* A-La2O3, Zr replacing La, charge -1, atom: Zr with 5 O at 2.07 to 2.24 Å, part of the defect: HSE06 ΔSCF on r2SCAN geometries (remark: such values missed their lab check, which had only other elements) Zr 3d XPS chemical shift vs. Zr on the La site (q = +1) -2.19 eV
* amorphous ZrO2 on an amorphous Al2O3 substrate, Zr atom (bonded to 5 O at 1.92 to 2.28 Å; 1.8 Å from the defect's centre; 4.5 Å into the amorphous ZrO2 from the interface) at an O vacancy (charge 0; 5.7 Å into the amorphous ZrO2 from the interface) in a stack: HSE06 ΔSCF (remark: atoms' shifts narrowly missed their lab check; one small model of the interface; includes a wider rearrangement of the stack) XPS binding-energy shift of Zr 3d from the same atom's defect-free value -1.11 eV
* amorphous Hf0.5Zr0.5O2 on an amorphous SiO2 substrate, Zr atom (bonded to 5 O at 1.97 to 2.81 Å; 3.9 Å from the defect's centre; 2.3 Å into the amorphous Hf0.5Zr0.5O2 from the interface) at an O vacancy (charge -2; 5.6 Å into the amorphous Hf0.5Zr0.5O2 from the interface) in a stack: PBEsol ΔSCF on HSE06 geometries (remark: atoms' shifts narrowly missed their lab check; one small model of the interface; includes a wider rearrangement of the stack) XPS binding-energy shift of Zr 3d from the same atom's defect-free value -1.82 eV, initial-state term of ΔE_B(Zr 3d) relative to the same atom in the defect-free model -1.11 eV, final-state (screening) contribution to the Zr 3d binding energy shift relative to the same atom in the defect-free structure -0.71 eV